DFT results

HSE predicts that La on Hf's site next to Sr on Hf's site in HfZrO4 (Pc) (an ordered alloy) (remark: shallow levels aren't counted) has a lowest stable charge state of -3 e.